Computed values

formula, symmetry, case, theory, remark, substitution energy [eV]
monoclinic Bi2GeRh3, Cm, "Cd on the Bi site (CdBi), 1/12 substitution", r²SCAN+SOC, doubtful: it includes the strain energy of another functional's geometry, 0.31
monoclinic CdHg2STe2, Cm, "Zn on the Cd site (ZnCd), 1/6 substitution", r²SCAN, -, -0.04
hexagonal AsPtY, P63/mmc, "Hf on the Y site (HfY) (site 1 of 2), 1/12 substitution", PBEsol, doubtful, 1.67
monoclinic AsNbPTa, Cc, "Ge on the As site (GeAs) (site 1 of 2), 1/8 substitution", r²SCAN+SOC, doubtful: it includes the strain energy of another functional's geometry, 1.13